{"formula": "+2 charge state of the peroxide created when holes self-trap in amorphous InGaZnO₄ with its density lowered to 5.24 g/cm³", "case": "on atoms within a few Å of an O site at the top of the valence band, originally bonded to Ga at 1.88 Å, Zn at 1.90 Å, In at 2.06 Å, Fermi level at the conduction band minimum, against the perfect film", "xc": "r²SCAN", "remark": "a learned potential made the glass; not checked against measurements, and a related check on crystals missed; one site in one model; the holes would rather be in the valence band", "defect formation energy E^f[X^q] for q = +2 [eV]": 2.87}
{"formula": "amorphous-phase Si₂N₂O", "case": "reaction Si-O + HCl → Si-Cl + H-O of one molecule with one Si-O bond, at one 1.63 Å bond picked for a low transition state, with the attacked Si bonded to 3 O and 1 N, and the leaving O to 2 Si at an angle of 122° to the bond", "xc": "rev-vdW-DF2 on r2SCAN+rVV10 geometries", "remark": "not checked against measurements; a learned potential made the glass", "insertion energy of the intact molecule from the gas phase to a site beside the bond in the empty glass [eV]": 0.01}
{"formula": "surface-fluorinated (111)-oriented bixbyite In₂O₃ (fluorine areal density 10.1 nm⁻²)", "case": "surface In atom (bonded to 3 O and 3 F; 1.9 Å below the surface's top heavy atom; one of 3 alike)", "xc": "r2SCAN on r2SCAN+rVV10 geometries", "remark": "one of several forms of this termination", "ground-state Bader charge of In [e]": 2.03, "q_Bader(In) with the core hole (hole charge included) [e]": 2.49, "initial-state In 3d5/2 CLS range over like atoms (max − min) [eV]": 0.26}
{"formula": "polar orthorhombic (Pca21) ZrO₂ with Gd on 6.25% of the cation sites and compensating vacancies on 1.56% of the O sites", "case": "(001) film at +2% biaxial strain, one quasi-random Zr30Gd2O63 cell, single domain, axis 1 the long one and 3 along the polarization as counted from fluorite", "xc": "DFT-LDA", "remark": "not checked against measurements", "stiffness tensor element c11 [GPa]": 308, "stiffness tensor element c22 [GPa]": 360, "stiffness tensor element c33 [GPa]": 344, "stiffness tensor element c23 [GPa]": 121, "stiffness tensor element c13 [GPa]": 107, "stiffness tensor element c12 [GPa]": 110}
{"formula": "Pt(111) with 0.9×10¹⁴ F/cm² on its terrace", "case": "etch step *PtF + *F → PtF2(g) (the Pt is an adatom, and takes F from the terrace), 1.07 nm² cell", "xc": "r2SCAN+rVV10", "remark": "its electronic state is in doubt", "zero-point-energy contribution to the activation barrier [eV]": -0.01}
{"formula": "elementary step N₂H₄* + * → NH₂NH* + H* on Ir(211)", "xc": "harmonic transition-state theory on r2SCAN+rVV10//rev-vdW-DF2", "remark": "the same calculation in rev-vdW-DF2 missed its lab check on barriers", "200 °C forward rate constant, log10(k/s⁻¹)": 7.4, "300 °C forward rate constant, log10(k/s⁻¹)": 8.3, "400 °C forward rate constant, log10(k/s⁻¹)": 9.0, "log₁₀(k_−1/s⁻¹), reverse step, per site with θ = 1 for each reacting adsorbate, T = 300 °C": 2.2, "log10 of the reactive sticking probability at 300 °C": 0.0}
{"formula": "Ga-Zn-O in the amorphous phase (Ga:Zn at. ratio 1:5)", "case": "O atom (bonded to 4 Zn; 3.21 Å from the defect) at an O vacancy holding one H (charge -1; as H on metal; the missing O was bonded to 4 Zn; nearest metals Zn at 1.8 Å, Zn at 1.8 Å, Zn at 2.2 Å, Zn at 2.7 Å and Zn at 3.3 Å)", "xc": "LAK on r2SCAN geometries", "remark": "such values missed their lab check; a learned potential made the glass; metals trap two of the electrons, and in HSE06 such forms are almost never as stable as charge +1", "¹⁷O quadrupole coupling constant (C_Q) [MHz]": -1.89}
{"formula": "GeAsSe", "sg": "Pnna", "case": "Coᵢ", "xc": "r2SCAN+rVV10", "Bader charge of the Co atom in charge state +2 [e]": 0.83, "Bader charge of the Co atom in charge state +1 [e]": 0.53, "Bader charge of the Co atom in charge state 0 [e]": 0.25, "Bader charge of the Co atom in charge state -1 [e]": 0.01}